First-principles data

Within HSE12, GaAlS2Se [Cm] (-0.5% biaxial strain in the (100) plane) is found to have a softest optical mode frequency at q = 0 (negative if unstable) of 90.39 cm^-1.
Within r2SCAN+D3(BJ), monoclinic MoSSe [No. 8] (biaxially strained by +2.25% in the (100) plane) is found to have a softest optical mode frequency at q = 0 (negative if unstable) of 118.9 cm^-1.
Rb4AuBr3 [Cmmm] was studied in PET-OMAD-S (machine-learned potential), where its softest optical mode frequency at q = 0 (negative if unstable) equals 27.61 cm^-1.
Within DFT-HSE06, trigonal S₃Se₂TeZn₆ [No. 156] (biaxially strained by -0.75% in the (0001) plane) is found to have a softest optical mode frequency at q = 0 (negative if unstable) of 32.49 cm^-1.
Within DFT-r2SCAN, Mg3Sn3S4Se2 [P3m1] is found to have a softest optical mode frequency at q = 0 (negative if unstable) of 39.56 cm^-1.
rhombohedral Li₂Na₂P₂Sr [No. 166] was studied in DFT-r2SCAN, where its softest optical mode frequency at q = 0 (negative if unstable) equals 104.3 cm^-1, its average high-frequency dielectric constant equals 6.383 and its long-wavelength index of refraction (isotropic average) equals 2.527.
Within DFT-PBEsol, orthorhombic AuKO₂ [No. 63] is found to have a softest optical mode frequency at q = 0 (negative if unstable) of 86.59 cm^-1, an average high-frequency dielectric constant of 3.567 and a long-wavelength index of refraction (isotropic average) of 1.889.
Within HSE06+D3, MgBr2 [R-3m] is found to have a softest optical mode frequency at q = 0 (negative if unstable) of 92.00 cm^-1.
Within DFT-r2SCAN, tetragonal Fe₂MnTi₃ [No. 123] (pressurized to 4 GPa) is found to have a softest optical mode frequency at q = 0 (negative if unstable) of 133.0 cm^-1.
tetragonal NiTa [No. 129] was studied in PET-OMat-S (machine-learned potential), where its softest optical mode frequency at q = 0 (negative if unstable) equals 136.1 cm^-1.
Within PET-OMat-S (machine-learned potential), La6SbPSe4 [C2/m] (on the lattice of La6AsPSe4) is found to have a softest optical mode frequency at q = 0 (negative if unstable) of 76.17 cm^-1.
orthorhombic Ga₂TaV [No. 38] (biaxially strained by +0.8% in the (001) plane) was studied in DFT-PBEsol, where its softest optical mode frequency at q = 0 (negative if unstable) equals 71.99 cm^-1.
Within DFT-r2SCAN, tetragonal Ga₂HgLaPd [No. 119] is found to have a softest optical mode frequency at q = 0 (negative if unstable) of 38.72 cm^-1.
Within DFT-PBEsol, SnGe12Si3 [P3m1] (+3% biaxial strain in the (0001) plane, other dimensions held) is found to have a softest optical mode frequency at q = 0 (negative if unstable) of 31.50 cm^-1.
Within DFT-PBEsol, NbRu2Al [Fm-3m] (+0.8% uniaxial strain along [001]) is found to have a softest optical mode frequency at q = 0 (negative if unstable) of 199.3 cm^-1.
W3MoSe2Te6 [P3m1] (+2.4% uniaxial strain along [1-100], other dimensions held) was studied in rVV10, where its softest optical mode frequency at q = 0 (negative if unstable) equals 13.73 cm^-1.
Within r2SCAN+rVV10, monoclinic Te₆TiZr₂ [No. 12] is found to have a softest optical mode frequency at q = 0 (negative if unstable) of 49.08 cm^-1.
Within DFT-PBEsol, rhombohedral GaLaO₃ (uniaxially strained by -1% along [0001]) is found to have a softest optical mode frequency at q = 0 (negative if unstable) of 39.36 cm^-1.
Within DFT-r2SCAN, HfO2 [P42/nmc] (+5.4% shear strain between [001] and [110]) is found to have a softest optical mode frequency at q = 0 (negative if unstable) of 82.68 cm^-1.
Within optB88-vdW, trigonal S₂Se₂Sn₃Te₂ [No. 156] is found to have a softest optical mode frequency at q = 0 (negative if unstable) of 17.39 cm^-1.
2H-ScCuO2 [P63/mmc] (+1.12% shear strain between [0001] and [11-20]) was studied in DFT-r2SCAN, where its softest optical mode frequency at q = 0 (negative if unstable) equals 49.76 cm^-1.
Within DFT-PBEsol, MgAu2Sn [P4/mmm] is found to have a softest optical mode frequency at q = 0 (negative if unstable) of 27.72 cm^-1.
cubic CrGe [No. 198] (biaxially strained by +0.5% in the (001) plane) was studied in DFT-PBEsol, where its softest optical mode frequency at q = 0 (negative if unstable) equals 132.5 cm^-1.
Within DFT-HSE06, tetragonal AsCaNNi [No. 129] is found to have a softest optical mode frequency at q = 0 (negative if unstable) of 135.8 cm^-1.
Within DFT-PBEsol, Yb4Sb2O [I4/mmm] is found to have a softest optical mode frequency at q = 0 (negative if unstable) of 60.16 cm^-1.
Within DFT-r2SCAN, trigonal GeSi₉Sn₂ [No. 156] (+2.4% [0001] uniaxial strain, lateral dimensions fixed) is found to have a softest optical mode frequency at q = 0 (negative if unstable) of 42.75 cm^-1.
β-HfMo2O8 [C2/c] (+2% biaxial strain in the (001) plane) was studied in DFT-r2SCAN, where its softest optical mode frequency at q = 0 (negative if unstable) equals 66.69 cm^-1, its average high-frequency dielectric constant equals 4.410 and its long-wavelength index of refraction (isotropic average) equals 2.100.
orthorhombic AlGaLiSc [No. 47] was studied in DFT-r2SCAN, where its softest optical mode frequency at q = 0 (negative if unstable) equals 134.6 cm^-1.
AgSn2 [Fm-3m] (+0.8% biaxial strain in the (111) plane) was studied in PET-OMAD-S (machine-learned potential), where its softest optical mode frequency at q = 0 (negative if unstable) equals 93.60 cm^-1.
Within SG4, cubic CdCl₃Fr [No. 221] is found to have a softest optical mode frequency at q = 0 (negative if unstable) of 45.01 cm^-1, an average high-frequency dielectric constant of 3.640, a long-wavelength index of refraction (isotropic average) of 1.908 and an optical birefringence (extraordinary minus ordinary) of 0.000.
hexagonal SiSn [No. 187] (biaxially strained by +1% in the (0001) plane) was studied in DFT-PBEsol, where its softest optical mode frequency at q = 0 (negative if unstable) equals 45.64 cm^-1, its orientation-averaged phonon thermal conductivity at room temperature equals 46.95 W m⁻¹ K⁻¹, its in-plane (⊥ c) lattice thermal conductivity at room temperature equals 51.50 W m⁻¹ K⁻¹, its c-axis phonon thermal conductivity κph at room temperature equals 37.83 W m⁻¹ K⁻¹ and its lattice thermal conductivity (κxx + κyy + κzz)/3 at room temperature with one isotope per element equals 54.50 W m⁻¹ K⁻¹.
Within DFT-PBEsol, tetragonal PbSiSn₂ [No. 122] is found to have a softest optical mode frequency at q = 0 (negative if unstable) of 28.83 cm^-1.